First-principles data

Boltzmann equation in PET-MAD, on a structure that the potential relaxed and DFT didn't predicts that CdSiAs2 in I-42d (temperature: 300) has a wave-like tunneling fraction of κL at room temperature from the Boltzmann transport equation with a machine learning potential of 1.35 %, a four-phonon scattering fraction for heat-carrying phonons at room temperature (BTE, MLIP) of 11.2 %, a phonon MFP at 50% of cumulative κL at room temperature from the Boltzmann transport equation with an MLIP of 249.7 nm, a κL along a at room temperature (MLIP, BTE) of 8.96 W/m·K, a κph,b (300 K, MLIP + BTE) of 8.96 W/m·K and a c-axis lattice thermal conductivity at room temperature from the Boltzmann transport equation with a machine-learned potential of 8.45 W/m·K. r2SCAN predicts that tetragonal IrZnTl₂ in P4₂/mnm, tetragonal has an average volume per atom of 22 A^3/atom. r2SCAN+rVV10 predicts that rhombohedral BeInAsTe in R3m, rhombohedral has a G of 31 GPa and a Young modulus of 80 GPa. r2SCAN gives monoclinic Ag₂Zn₂SiO₅ in C2, monoclinic (remark: or more) a vertical energy gap from the conduction band edge to the next band up of 5.00 eV. r2SCAN predicts that hexagonal BaAlGe in P6₃/mmc, hexagonal has a B0 of 49 GPa. r2SCAN predicts that triclinic Gd₉Ti₆TaO₂₈ in P1, triclinic has a B0 of 147 GPa. HSE06 predicts that trigonal Mg₂ScAsSe₂ in P3m1, trigonal has a calculated band gap of 1.4 eV. r2SCAN predicts that the (0001) surface of CdGeTeO6 in P312 has a valence band maximum below the vacuum level of 6.9 eV. r2SCAN gives rhombohedral HfZrC₂ in R3̄m, rhombohedral an E_f of -1.0 eV per atom. Meep, on r2SCAN predicts that Fe7TaO12 in C2/m has a wire-grid polarizer extinction ratio at 193 nm of 21.2 dB and a TM transmittance of the wire-grid polarizer at 193 nm of 30 %. r2SCAN gives the (201̄) face of monoclinic Ni₃Rh₈ in C2/m, monoclinic a surface energy γ of 2.5 J m-2. r2SCAN gives rhombohedral Ru₄AlSi₃ in R3̄m, rhombohedral an average volume per atom of 12 A^3/atom. In experiments on CdSnAs2 (I-42d), the Young's modulus is 75 GPa. r2SCAN+rVV10 predicts that chalcopyrite CdSnAs₂ has a G of 25 GPa and a Young modulus of 66 GPa. r2SCAN+rVV10 predicts that SiAsPS6 in Cc has a B0 of 23 GPa. r2SCAN gives the (012) surface of WO3 in P21/c a surface energy γ of 0.5 J m-2. PBEsol gives orthorhombic Y₂CrN₃ in Immm, orthorhombic a maximum local magnetic moment of 0.73 μ_B, a saturation magnetisation μ_0M_s of 0.00 T, an absolute DOS spin polarization at EF of 0.00 % and an energy gain of the FM state over the most stable alternative spin configuration of -7 meV per magnetic atom. r2SCAN+U predicts that monoclinic Na₃AgCu₄O₈ in C2/m, monoclinic (temperature: 300) has a r²SCAN+U Boltzmann transport lattice thermal conductivity κ_lat along [001] at room temperature of 2.46 W/m·K. r2SCAN gives orthorhombic ErCoB₄ in Pbam, orthorhombic (remark: 4f moments left out) a magnetic moment of 0.0 μB/atom. Boltzmann equation in PET-MAD, on a structure that the potential relaxed and DFT didn't gives rhombohedral CdZnS₂ in R3m, rhombohedral (temperature: 300) a MLIP-BTE ⟨κ_lat⟩ at room temperature of 9.12 W/m·K, a BTE-calculated κ_latt in the direction of easiest heat flow at room temperature (ML interatomic potential) of 9.28 W/m·K, a phonon thermal conductivity κph in the direction where it is lowest, from the Boltzmann equation with an ML potential at room temperature of 8.79 W/m·K, a max/min LTC anisotropy at room temperature (MLIP-BTE) of 1.06, a directionally averaged lattice thermal conductivity κL of the isotopically pure crystal at room temperature from the phonon BTE with an ML potential of 9.50 W/m·K and a mode-averaged relative phonon linewidth ⟨Γ/ω⟩ (MLFF + BTE, 300 K) of 1.87 %. r2SCAN+rVV10 predicts that the (21̄1̄6) face of rhombohedral LiVCl₆ in R3̄, rhombohedral (remark: perhaps lowered by a distortion) has a surface energy γ of 0.2 J m-2. r2SCAN+rVV10 gives monoclinic WSeS in Pm, monoclinic a κL along a at room temperature (BTE, r2SCAN) of 63.25 W/m·K, a lattice contribution to the thermal conductivity along b at room temperature (Boltzmann transport, r2SCAN meta-GGA) of 81.17 W/m·K, a phonon thermal conductivity along the c axis at room temperature from r2SCAN Boltzmann transport calculations of 1.43 W/m·K, a phonon MFP at 50% of cumulative κL at room temperature from the Boltzmann transport equation with r2SCAN of 185.2 nm, a lattice contribution to the thermal conductivity at room temperature (directional average, single isotope per element, r2SCAN + BTE) of 51.74 W/m·K and a 4ph scattering rate Γ_4ph normalised by the total rate for heat-carrying modes at room temperature (BTE with r2SCAN force constants) of 2.0 %. HSE06 gives ZnBe2O3 in Cmc21 an average volume per atom of 8 A^3/atom. r2SCAN+D4 gives AlSiSe in R-3m a calculated band gap of 1.6 eV. r2SCANh predicts that monoclinic CaMgTaN₃ in Cc, monoclinic has a calculated band gap of 4.1 eV. r2SCAN gives cubic LiAg₂Sb in Fm3̄m, cubic a charge-current spin polarization Pj (majority spin positive) of 0.00 %, a minimum plasma energy ħω_p over all directions of 2.94 eV, a maximum plasma frequency over all directions of 2.94 eV, a ρλ product of 51.5 10⁻¹⁶ Ω m², a (ρλ)_min (best transport axis) of 51.5 10⁻¹⁶ Ω m² and a product of bulk resistivity and mean free path along the least favourable axis of 51.5 10⁻¹⁶ Ω m². evGW0 from r2SCAN predicts that tetragonal AgHgBeInTe₄ in I4̄, tetragonal has a minimum vertical QP gap in eigenvalue-only self-consistent GW with fixed W (evGW0) of 1.17 eV. r2SCAN predicts that monoclinic NaTaO₂ in P2₁/m, monoclinic has a κL along a at room temperature (BTE, r2SCAN) of 18.33 W/m·K, a lattice contribution to the thermal conductivity along b at room temperature (Boltzmann transport, r2SCAN meta-GGA) of 27.97 W/m·K, a phonon thermal conductivity along the c axis at room temperature from r2SCAN Boltzmann transport calculations of 6.46 W/m·K, a phonon MFP at 50% of cumulative κL at room temperature from the Boltzmann transport equation with r2SCAN of 44.8 nm, a lattice contribution to the thermal conductivity at room temperature (directional average, single isotope per element, r2SCAN + BTE) of 17.33 W/m·K and a 4ph scattering rate Γ_4ph normalised by the total rate for heat-carrying modes at room temperature (BTE with r2SCAN force constants) of 4.0 %. r2SCAN gives tetragonal AgPd₄O₅ in P4₂/m, tetragonal an average volume per atom of 13 A^3/atom. r2SCAN predicts that monoclinic AlSi₂ON₃ in P2₁/m, monoclinic has an E_f of -1.7 eV per atom. Boltzmann equation in r2SCAN gives triclinic GaSi₂PO₂N₄ in P1, triclinic (temperature: 300) an isotropic average of the lattice thermal conductivity tensor at room temperature (Boltzmann transport, r2SCAN meta-GGA) of 41.30 W/m·K, a lowest directional κL at room temperature (r2SCAN) of 34.9 W/m·K, a highest-to-lowest directional ratio of lattice thermal conductivity κl at room temperature obtained by solving the BTE with r2SCAN force constants of 1.31, a mean relative phonon linewidth at room temperature (BTE, r2SCAN) of 0.56 % and a Wigner coherence term as a fraction of the total lattice thermal conductivity at room temperature (r2SCAN, Boltzmann transport) of 0.27 %. r2SCAN with the coupling to phonons gives TiNb2B in Cmcm (spin-orbit: if heavy) an electronic heat capacity coefficient calculated with r2SCAN, after any correction for spin-orbit interaction of 18.96 mJ/(mol K²). r2SCAN+rVV10, from the Fermi surface gives trigonal TlSbAsO₆ in P312, trigonal a mean intraband plasma frequency of 2.72 eV.